DFT results

According to r²SCAN on r²SCAN+rVV10 geometries, a C atom (in CH3Zn; bonded to 3 H and Zn) of the adsorbed product of the step O-H* + ZnMe2 → O-ZnMe* + CH4 on hydroxylated wurtzite ZnO(0001) surface with 5.6 OH per nm² in bridge sites (coverage 0.92 per nm²) (remark: the slab has an unscreened polarization field; the product may have lower forms) has an atoms-in-molecules (AIM) charge on C in the ground state of -0.33 e, a q_Bader(C) with the core hole (hole charge included) of -1.18 e and an extra electrons in the adsorbate's Bader volumes with the core hole relative to the ground state (overestimate of charge transfer) of 0.21.
According to r²SCAN on r²SCAN+rVV10 geometries, a C atom (bonded to 3 H and C; C-C 1.53 Å) of intact adsorbed Ru(EtCp)2 on non-crystalline HfO2 carrying 6.7 fluorine atoms per nm² of surface (coverage 0.84 per nm²) (remark: one small patch, and a learned potential made the glass; the surface is metastable, as it has a lower form) has an atoms-in-molecules (AIM) charge on C in the ground state of 0.00 e, a q_Bader(C) with the core hole (hole charge included) of -1.15 e and an extra electrons in the adsorbate's Bader volumes with the core hole relative to the ground state (overestimate of charge transfer) of 0.07.
At the r²SCAN on r²SCAN+rVV10 geometries level, a C atom (bonded to 3 H and Si; one of 2 alike) of intact adsorbed SiMe2(NMe2)2 on pristine palladium (111) substrate (coverage 0.95 per nm²) shows an atoms-in-molecules (AIM) charge on C in the ground state of -0.81 e, a q_Bader(C) with the core hole (hole charge included) of -1.45 e, an extra electrons in the adsorbate's Bader volumes with the core hole relative to the ground state (overestimate of charge transfer) of 0.45 and an initial-state C 1s CLS range over like atoms (max − min) of 0.17 eV.
At the r²SCAN on r²SCAN+rVV10 geometries level, a C atom (in C13H17O4Zr; bonded to 3 H and O) of the adsorbed product of the step O-Zr(MeCp)2(OMe)* + O3 → O-Zr(MeCp)(OMe)(MeCpO3)* (earlier: Zr(MeCp)2Me(OMe) binds at O-H and loses Me as CH4) on (101)-oriented α-cristobalite SiO2 with a single-silanol surface concentration of 4.9 × 10¹⁴ cm⁻² (coverage 0.61 per nm²) (remark: the product may have lower forms) shows an atoms-in-molecules (AIM) charge on C in the ground state of 0.49 e, a q_Bader(C) with the core hole (hole charge included) of -0.58 e and an extra electrons in the adsorbate's Bader volumes with the core hole relative to the ground state (overestimate of charge transfer) of 0.09.
At the r²SCAN on r²SCAN+rVV10 geometries level, a C atom (in CH3; bonded to 3 H, and to 3 Rh of the surface) of the adsorbed product of the step Pt(MeCp)Me3 → Pt(MeCp)Me2* + Me* on pristine rhodium (111) substrate (coverage 1.01 per nm²) (remark: the product may have lower forms) shows an atoms-in-molecules (AIM) charge on C in the ground state of -0.40 e, a q_Bader(C) with the core hole (hole charge included) of -1.16 e and an extra electrons in the adsorbate's Bader volumes with the core hole relative to the ground state (overestimate of charge transfer) of 0.83.
At the r²SCAN on r²SCAN+rVV10 geometries level, a C atom (bonded to 3 H and Si; one of 2 alike) of intact adsorbed SiMe2(NMe2)2 on bare In0.5Ga0.5As(110) (coverage 0.69 per nm²) (remark: the alloy is an ordered stand-in) shows an atoms-in-molecules (AIM) charge on C in the ground state of -0.82 e, a q_Bader(C) with the core hole (hole charge included) of -1.43 e, an extra electrons in the adsorbate's Bader volumes with the core hole relative to the ground state (overestimate of charge transfer) of 0.14 and an initial-state C 1s CLS range over like atoms (max − min) of 0.15 eV.
According to r²SCAN on r²SCAN+rVV10 geometries, a C atom (bonded to 3 H and N; one of 3 alike) of intact adsorbed AlH3(NMe3) on pristine copper (111) substrate (coverage 1.14 per nm²) (remark: at best metastable, as a reacted form is lower; the hole is probably overscreened in this small cell; a charge-transfer final state, so the main line may lie higher) has a q_Bader(C) with the core hole (hole charge included) of -0.82 e and an extra electrons in the adsorbate's Bader volumes with the core hole relative to the ground state (overestimate of charge transfer) of 0.68.
According to r²SCAN on r²SCAN+rVV10 geometries, a C atom (in C2H5Zn; bonded to 2 H, C and Zn) of the adsorbed product of the step ZnEt2 → ZnEt* + Et* on (110) surface of tungsten with a 2×1 superstructure of oxygen in threefold hollows at half-monolayer coverage (coverage 0.88 per nm²) (remark: the product may have lower forms) has an atoms-in-molecules (AIM) charge on C in the ground state of -0.31 e, a q_Bader(C) with the core hole (hole charge included) of -1.12 e and an extra electrons in the adsorbate's Bader volumes with the core hole relative to the ground state (overestimate of charge transfer) of 0.63.
According to r2SCAN meta-GGA, an extra C atom in amorphous W36Si14N50 (in one cell, at the most stable site, with nearby atoms Si 1.82, W 2.19, W 2.20, W 2.31, W 2.45, W 2.71 Å away) (remark: a learned potential made the glass) has a Bader charge on C of -1.99 e, an estimated carbon partial volume v_C of 4.6 Å3 and a max. host atom displacement (N moves most) of 1.47 Å.
According to r2SCAN meta-GGA, interstitial C (C(i)) diffusion in hexagonal TaN (P-62m, No. 189) (at rest C takes a site of N and pushes that atom out, at the highest saddle for diffusion in three dimensions, C next to 1 N) has a Bader charge on C of -0.73 e and a carbon atomic volume V from Bader partitioning of 7.9 Å3.
According to r2SCAN meta-GGA, interstitial C (C(i)) diffusion in hexagonal Ta5N6 (P63/mcm, No. 193) (at rest C takes a site of N and pushes that atom out, at the highest saddle for diffusion within the (001) plane, C next to 2 N and 3 Ta) (remark: the real crystal is probably full of vacancies, unlike this ideal one) has a Bader charge on C of -0.96 e and a carbon atomic volume V from Bader partitioning of 8.4 Å3.
At the r²SCAN on r²SCAN+rVV10 geometries level, a C atom (bonded to 3 H and Al; one of 2 alike) of intact adsorbed AlMe2Cl on AlN(10-10) with coadsorbed OH and H, one on each first-layer Al and N atom, respectively (coverage 1.08 per nm²) (remark: the surface is metastable, as it has a lower form) shows an atoms-in-molecules (AIM) charge on C in the ground state of -0.68 e, a q_Bader(C) with the core hole (hole charge included) of -1.35 e, an extra electrons in the adsorbate's Bader volumes with the core hole relative to the ground state (overestimate of charge transfer) of 0.07 and an initial-state C 1s CLS range over like atoms (max − min) of 0.10 eV.
According to r²SCAN on r²SCAN+rVV10 geometries, a C atom (in C8H13Pt; bonded to 3 H and Pt; C-Pt 2.01 Å) of reacted Pt(MeCp)Me3 (split into C8H13Pt (on Ge and Si) and CH3 (on Si)) on bare Si0.5Ge0.5(100), with buckled dimers (p(2×2)) (coverage 0.82 per nm²) (remark: one random arrangement of the alloy; other products may be lower; less sure, as electrons probably drifted into a level that the hole pulls down) has a q_Bader(C) with the core hole (hole charge included) of -1.03 e and an extra electrons in the adsorbate's Bader volumes with the core hole relative to the ground state (overestimate of charge transfer) of 0.45.
At the r²SCAN on r²SCAN+rVV10 geometries level, a C atom (in CH3AlClO3; bonded to 2 H, O and Al) of the adsorbed product of the step O-AlMeCl* + O3 → O-AlCl(CH2-OOOH)* (earlier: AlMe2Cl monomer binds at O-H and loses Me as CH4) on hydroxyl-covered (0001) face of alpha-Al2O3 bearing 15.3 bridged OH groups per square nanometre (coverage 0.73 per nm²) (remark: the product may have lower forms) shows an atoms-in-molecules (AIM) charge on C in the ground state of -0.18 e, a q_Bader(C) with the core hole (hole charge included) of -0.80 e and an extra electrons in the adsorbate's Bader volumes with the core hole relative to the ground state (overestimate of charge transfer) of 0.13.
According to r2SCAN meta-GGA, the C interstitial (C(i)) in cubic Mo3Al (Pm-3n, No. 223) (most stable site, C next to 4 Mo and 2 Al) has a Bader charge on C of -1.70 e and a carbon atomic volume V from Bader partitioning of 10.6 Å3.
According to r2SCAN meta-GGA, an extra C atom in amorphous Ta75Si25 (in one cell, at the highest saddle of the easiest endless path, with nearby atoms Si 2.02, Ta 2.05, Ta 2.06, Ta 2.13, Ta 2.45 Å away) (remark: a learned potential made the glass) has a Bader charge on C of -1.85 e, an estimated carbon partial volume v_C of 7.7 Å3 and a max. host atom displacement (Ta moves most) of 0.88 Å.
At the r²SCAN on r²SCAN+rVV10 geometries level, a C atom (bonded to 2 H, N and C; C-N 1.45 Å, C-C 1.53 Å) of intact adsorbed Zr(NEtMe)4 on pristine ruthenium (0001) substrate (coverage 0.63 per nm²) shows an atoms-in-molecules (AIM) charge on C in the ground state of 0.43 e.
According to r²SCAN on r²SCAN+rVV10 geometries, a C atom (bonded to 3 H and N) of intact adsorbed MeNH2 on Ir(111) surface with a 1/4 ML (2×2) oxygen overlayer in fcc hollow sites (coverage 0.98 per nm²) has an atoms-in-molecules (AIM) charge on C in the ground state of 0.31 e, a q_Bader(C) with the core hole (hole charge included) of -0.80 e and an extra electrons in the adsorbate's Bader volumes with the core hole relative to the ground state (overestimate of charge transfer) of 0.33.
According to r2SCAN meta-GGA, the V_Mo–C complex in hexagonal MoP (P-6m2, No. 187) (C next to 3 P and 1 Mo) has a Bader charge on C of -1.96 e and a carbon atomic volume V from Bader partitioning of 12.0 Å3.